amorphous In-Ga-Zn oxide (In:Ga:Zn = 2:1:3), O atom (bonded to 3 In and 1 Ga at 1.91 to 2.34 Å), defect-free, quenched sample 7 / LAK on r2SCAN geometries (remark: such values missed their lab check; a learned potential made the glass) / oxygen-17 quadrupolar coupling C_Q: 1.67 MHz